DFT results

H-capped Si(111) (one H per first-layer Si) functionalized with 2.6 Cl per nm² by displacement of H, recoil ejection of Cl from the surface, kick along the outward normal to the Cl atom, which has 1 Cl-Si bond to the surface and is outermost, 1.15 nm² cell at 0 K by DFT (r2SCAN) (remark: this method missed its lab check on differences between elements' cohesive energies) => neutral Cl removal energy at frozen geometry 4.14 eV
α-quartz SiO2(0001) with 9.7 geminal silanols per nm², then modified (OH replaced by F: 6.3 per nm²), recoil ejection of SiF2 from the surface, kick along the outward normal to the group SiF2 as a whole, which has 2 Si-O bonds to the surface and whose Si lies 1.28 Å below the highest atom, 1.44 nm² cell at 0 K by HSE06 on r2SCAN geometries (remark: not checked against measurements) => energy to remove a neutral SiF2 fragment to infinity without any relaxation 10.23 eV
β-Si3N4(0001) with surface densities of 6.0 nm⁻² for OH and 6.0 nm⁻² for NH, recoil ejection of Si(OH) from the surface, kick along the outward normal to the group Si(OH) as a whole, which has 3 Si-N bonds to the surface and whose Si lies 1.31 Å below the highest atom, 1.50 nm² cell at 0 K by HSE06 on r2SCAN geometries (remark: not checked against measurements) => energy to remove a neutral Si(OH) fragment to infinity without any relaxation 13.32 eV
Si0.5Ge0.5(100), with OH on each dimer's Si and H on its Ge, on alternate sides of the row, recoil ejection of GeH from the surface, kick along the outward normal to the group GeH as a whole, which has 1 Ge-Ge and 2 Ge-Si bonds to the surface and whose Ge lies 2.12 Å below the highest atom, 1.22 nm² cell at 0 K by r2SCAN+rVV10 on r2SCAN geometries (remark: not checked against measurements) => energy to remove a neutral GeH fragment to infinity without any relaxation 6.26 eV
initially bare TiN(100), then modified (N replaced by 2 O: 1.4 per nm²), recoil ejection of TiO from the surface, kick along the outward normal to the group TiO as a whole, which has 4 Ti-N and 1 Ti-O bonds to the surface and whose Ti lies 1.65 Å below the highest atom, 0.71 nm² cell at 0 K by PBEsol on r2SCAN geometries (remark: not checked against measurements) => energy to remove a neutral TiO fragment to infinity without any relaxation 7.84 eV
tungsten (110) (clean starting surface, added oxygen coverage 4.7 nm⁻²), recoil ejection of O from the surface, kick along the outward normal to the O atom, which has 3 O-W bonds to the surface and lies 0.01 Å below the highest atom, 0.85 nm² cell at 0 K by DFT (r2SCAN) (remark: this method missed its lab check on differences between elements' cohesive energies) => neutral O removal energy at frozen geometry 7.44 eV